Simulation summary

* Ge1 Pt1 Te1 (space group Pca21, No. 29): Boltzmann transport at a constant relaxation time (r²SCAN's bands fitted to HSE06's, with spin-orbit coupling) thermopower at 600 K for electron doping of 10²¹ cm⁻³ within the constant scattering time approximation -61 μV K⁻¹, hole transport effective mass at 600 K and a carrier density of 10²¹ cm⁻³ 0.38 m_0, Seebeck coefficient at 600 K and a hole concentration of 10²¹ cm⁻³ in the constant relaxation time approximation 94 μV K⁻¹, peak σS² along the most favorable axis relative to σS² along the least favorable axis at equal n-type doping (600 K) 1.5, ratio of the maximum p-type power factor along the best axis to the worst-axis power factor at the same carrier concentration and 600 K 1.2, Fermi surface complexity factor at an electron concentration of 10²¹ cm⁻³ and 600 K 3.0
* Ge1 Si2 (space group R-3, No. 148), temperature: 600, bands: hse06, doping: 21: Boltzmann transport at a constant relaxation time (r²SCAN's bands fitted to HSE06's, with spin-orbit coupling) thermopower at 600 K for electron doping of 10²¹ cm⁻³ within the constant scattering time approximation -105 μV K⁻¹, inertial (conductivity) effective mass at 10²¹ electrons/cm³ and 600 K 0.62 m_0, Fermi surface complexity factor at an electron concentration of 10²¹ cm⁻³ and 600 K 5.4, (S²σ)_max for electron doping (CRTA, τ = 10 fs, T = 600 K) 52.2 μW/(cm K²), maximum n-type power factor along the best axis at 600 K (τ = 10 fs) 62.6 μW/(cm K²), peak σS² along the most favorable axis relative to σS² along the least favorable axis at equal n-type doping (600 K) 2.0
* Cs2 Ni1 Te2 (space group Pbam, No. 55), temperature: 600, doping: 21: a constant relaxation time in r²SCAN with spin-orbit coupling thermopower at 600 K for electron doping of 10²¹ cm⁻³ within the constant scattering time approximation -167 μV K⁻¹, Seebeck coefficient at 600 K and a hole concentration of 10²¹ cm⁻³ in the constant relaxation time approximation 227 μV K⁻¹
* arsenic(III) sulfide (As2S3) (space group P-3m1, No. 164), temperature: 600, bands: hse06, doping: 21: Boltzmann transport at a constant relaxation time (r²SCAN's bands fitted to HSE06's, with spin-orbit coupling) thermopower at 600 K for electron doping of 10²¹ cm⁻³ within the constant scattering time approximation -113 μV K⁻¹, inertial (conductivity) effective mass at 10²¹ electrons/cm³ and 600 K 0.80 m_0, Fermi surface complexity factor at an electron concentration of 10²¹ cm⁻³ and 600 K 4.3, (S²σ)_max for electron doping (CRTA, τ = 10 fs, T = 600 K) 45.4 μW/(cm K²), maximum n-type power factor along the best axis at 600 K (τ = 10 fs) 61.6 μW/(cm K²), peak σS² along the most favorable axis relative to σS² along the least favorable axis at equal n-type doping (600 K) 4.4
* KZr2SbSe6 (space group P-31m), temperature: 600, bands: hse06, doping: 21: Boltzmann transport at a constant relaxation time (r²SCAN's bands fitted to HSE06's, with spin-orbit coupling) thermopower at 600 K for electron doping of 10²¹ cm⁻³ within the constant scattering time approximation -215 μV K⁻¹, inertial (conductivity) effective mass at 10²¹ electrons/cm³ and 600 K 5.14 m_0, Fermi surface complexity factor at an electron concentration of 10²¹ cm⁻³ and 600 K 1.1, (S²σ)_max for electron doping (CRTA, τ = 10 fs, T = 600 K) 25.3 μW/(cm K²), maximum n-type power factor along the best axis at 600 K (τ = 10 fs) 37.1 μW/(cm K²), peak σS² along the most favorable axis relative to σS² along the least favorable axis at equal n-type doping (600 K) 16.5
* Zr2FeNiSb2 (space group I-42d), temperature: 600, doping: 21: a constant relaxation time in r²SCAN with spin-orbit coupling thermopower at 600 K for electron doping of 10²¹ cm⁻³ within the constant scattering time approximation -92 μV K⁻¹, Seebeck coefficient at 600 K and a hole concentration of 10²¹ cm⁻³ in the constant relaxation time approximation 208 μV K⁻¹
* K3 Sb1 Te3 (space group P213, No. 198), temperature: 600, bands: hse06, doping: 21: Boltzmann transport at a constant relaxation time (r²SCAN's bands fitted to HSE06's, with spin-orbit coupling) thermopower at 600 K for electron doping of 10²¹ cm⁻³ within the constant scattering time approximation -121 μV K⁻¹, inertial (conductivity) effective mass at 10²¹ electrons/cm³ and 600 K 10.34 m_0, Fermi surface complexity factor at an electron concentration of 10²¹ cm⁻³ and 600 K 0.1, (S²σ)_max for electron doping (CRTA, τ = 10 fs, T = 600 K) 5.3 μW/(cm K²), maximum n-type power factor along the best axis at 600 K (τ = 10 fs) 5.3 μW/(cm K²), peak σS² along the most favorable axis relative to σS² along the least favorable axis at equal n-type doping (600 K) 1.0
* Ca2RuPdH6 (space group Fm-3m), temperature: 600, bands: hse06, doping: 21: Boltzmann transport at a constant relaxation time (r²SCAN's bands fitted to HSE06's, with spin-orbit coupling) thermopower at 600 K for electron doping of 10²¹ cm⁻³ within the constant scattering time approximation -72 μV K⁻¹, inertial (conductivity) effective mass at 10²¹ electrons/cm³ and 600 K 0.59 m_0, Fermi surface complexity factor at an electron concentration of 10²¹ cm⁻³ and 600 K 3.1, (S²σ)_max for electron doping (CRTA, τ = 10 fs, T = 600 K) 28.5 μW/(cm K²), maximum n-type power factor along the best axis at 600 K (τ = 10 fs) 28.5 μW/(cm K²), peak σS² along the most favorable axis relative to σS² along the least favorable axis at equal n-type doping (600 K) 1.0
* Cu1 Na1 O1 (space group Cmme, No. 67), temperature: 600, bands: hse06, doping: 21: Boltzmann transport at a constant relaxation time (r²SCAN's bands fitted to HSE06's, with spin-orbit coupling) thermopower at 600 K for electron doping of 10²¹ cm⁻³ within the constant scattering time approximation -59 μV K⁻¹, inertial (conductivity) effective mass at 10²¹ electrons/cm³ and 600 K 0.88 m_0, Fermi surface complexity factor at an electron concentration of 10²¹ cm⁻³ and 600 K 1.2, (S²σ)_max for electron doping (CRTA, τ = 10 fs, T = 600 K) 16.3 μW/(cm K²), maximum n-type power factor along the best axis at 600 K (τ = 10 fs) 29.0 μW/(cm K²), peak σS² along the most favorable axis relative to σS² along the least favorable axis at equal n-type doping (600 K) 3.6
* Cu3 Na1 O2 (space group Ibam, No. 72), temperature: 600, bands: hse06, doping: 21: Boltzmann transport at a constant relaxation time (r²SCAN's bands fitted to HSE06's, with spin-orbit coupling) thermopower at 600 K for electron doping of 10²¹ cm⁻³ within the constant scattering time approximation -79 μV K⁻¹, inertial (conductivity) effective mass at 10²¹ electrons/cm³ and 600 K 1.09 m_0, Fermi surface complexity factor at an electron concentration of 10²¹ cm⁻³ and 600 K 1.4, (S²σ)_max for electron doping (CRTA, τ = 10 fs, T = 600 K) 16.9 μW/(cm K²), maximum n-type power factor along the best axis at 600 K (τ = 10 fs) 23.4 μW/(cm K²), peak σS² along the most favorable axis relative to σS² along the least favorable axis at equal n-type doping (600 K) 2.0